Compound, Symmetry, System, Method, Remark, Result
Hf₂Zn, I4/mmm, -, vdW-DF3-opt1, -, D(E) averaged from about 0.4 eV below to about 0.4 eV above EF 0.752 states/eV per atom
YLuGe₂, Pmma, 1/1 superlattice, DFT-r2SCAN, -, D(E) averaged from about 0.4 eV below to about 0.4 eV above EF 0.436 states/eV per atom
NiPtAuZn, P4/mmm, 2/2 superlattice, WC, -, D(E) averaged from about 0.4 eV below to about 0.4 eV above EF 0.821 states/eV per atom; degree of spin polarisation around EF -13.16 %; largest on-site spin moment 0.462 μB
Fe₂Ni₅Pd₅, Pmmm, 1/1 superlattice, DFT-r2SCAN, -, D(E) averaged from about 0.4 eV below to about 0.4 eV above EF 0.777 states/eV per atom; degree of spin polarisation around EF -64.73 %; largest on-site spin moment 3.396 μB
MnCr, P4/nmm, 4/4 superlattice, BEEF-vdW, -, D(E) averaged from about 0.4 eV below to about 0.4 eV above EF 1.317 states/eV per atom
SrMgCu2, P4/mmm, -, DFT (LDA), -, D(E) averaged from about 0.4 eV below to about 0.4 eV above EF 0.436 states/eV per atom
Ni2Sn2Al, P-3m1, -, DFT-r2SCAN, -, D(E) averaged from about 0.4 eV below to about 0.4 eV above EF 0.444 states/eV per atom
HfZrTi₂Te₈, P2/m, 1/1 superlattice, r²SCAN+D3(BJ), -, D(E) averaged from about 0.4 eV below to about 0.4 eV above EF 0.373 states/eV per atom
Cr3Si-type Ti₃Pt, -, -, TPSS, -, D(E) averaged from about 0.4 eV below to about 0.4 eV above EF 1.244 states/eV per atom
BaAg₂Pd, Cmcm, -, vdW-DF2, -, D(E) averaged from about 0.4 eV below to about 0.4 eV above EF 0.386 states/eV per atom
ScTi2Co, P21/m, -, DFT-PBEsol, -, D(E) averaged from about 0.4 eV below to about 0.4 eV above EF 1.251 states/eV per atom
Nb₂SnSiAs₂, P4̄m2, 1/1 superlattice, MGGAC, -, D(E) averaged from about 0.4 eV below to about 0.4 eV above EF 0.254 states/eV per atom
Ta4MoWFe2, P4/mmm, 1 + 1 superlattice, DFT (LDA), -, D(E) averaged from about 0.4 eV below to about 0.4 eV above EF 0.755 states/eV per atom; degree of spin polarisation around EF 8.93 %; G_Hill 84.13 GPa; Young's modulus (Voigt–Reuss–Hill average) 227.8 GPa; C11 405.5 GPa; C12 195.4 GPa
TaNbS₄, P3̄m1, 1/1 superlattice, r²SCAN+D3(BJ), -, D(E) averaged from about 0.4 eV below to about 0.4 eV above EF 0.489 states/eV per atom
WMoRuRh, P4mm, 1 + 1 superlattice, WC, -, D(E) averaged from about 0.4 eV below to about 0.4 eV above EF 0.781 states/eV per atom
MnP-type PtSi, -, -, vdW-DF3-opt1, -, D(E) averaged from about 0.4 eV below to about 0.4 eV above EF 0.246 states/eV per atom
YSiGe, P6/mmm, 3/3 superlattice, mBEEF, doubtful, D(E) averaged from about 0.4 eV below to about 0.4 eV above EF 0.500 states/eV per atom
V4MoWMnFe, Pmm2, 1 + 1 superlattice, rVV10, -, D(E) averaged from about 0.4 eV below to about 0.4 eV above EF 0.744 states/eV per atom
MoNi₃Cu₂Pd₂, Pmm2, 1/1 superlattice, DFT-HSE06, -, D(E) averaged from about 0.4 eV below to about 0.4 eV above EF 0.614 states/eV per atom
NbVRu₃Ge₂, R3m, 1/1 superlattice, DFT-PBEsol, -, D(E) averaged from about 0.4 eV below to about 0.4 eV above EF 0.278 states/eV per atom
Ti3SnN, Cmcm, -, HISS+SOC, -, D(E) averaged from about 0.4 eV below to about 0.4 eV above EF 0.413 states/eV per atom
HfSn₂, Cmcm, -, DFT-r2SCAN, -, D(E) averaged from about 0.4 eV below to about 0.4 eV above EF 0.348 states/eV per atom
CoNiGa₂, P4/mmm, 2/2 superlattice, WC, -, D(E) averaged from about 0.4 eV below to about 0.4 eV above EF 0.538 states/eV per atom
HfScGa4, Pmma, 2 + 2 superlattice, DFT-PBEsol, -, D(E) averaged from about 0.4 eV below to about 0.4 eV above EF 0.323 states/eV per atom
MoCo₃Pt₄, I4/mmm, -, DFT-PBEsol, -, D(E) averaged from about 0.4 eV below to about 0.4 eV above EF 1.194 states/eV per atom; degree of spin polarisation around EF -34.50 %; largest on-site spin moment 1.808 μB
BaPt₂Cu₂Au, Cccm, -, SOGGA11, -, D(E) averaged from about 0.4 eV below to about 0.4 eV above EF 0.426 states/eV per atom
alpha-Ta₂C, -, -, OFR2, -, D(E) averaged from about 0.4 eV below to about 0.4 eV above EF 0.269 states/eV per atom
Au₆CuPdIn₂, P3m1, 2/2 superlattice, optB86b-vdW, -, D(E) averaged from about 0.4 eV below to about 0.4 eV above EF 0.363 states/eV per atom
NbWS₄, R3̄m, 1/1 superlattice, GFN1-xTB (tight binding), -, D(E) averaged from about 0.4 eV below to about 0.4 eV above EF 0.668 states/eV per atom
Rh₆IrPt, P4/mmm, 1/1 superlattice, DFT-r2SCAN, -, D(E) averaged from about 0.4 eV below to about 0.4 eV above EF 1.325 states/eV per atom
La2Pd4Sb2AsP, P-4m2, 1 + 1 superlattice, DFT (LDA), -, D(E) averaged from about 0.4 eV below to about 0.4 eV above EF 0.390 states/eV per atom
C15 TaCr₂, -, -, DFT-PBEsol, -, D(E) averaged from about 0.4 eV below to about 0.4 eV above EF 1.060 states/eV per atom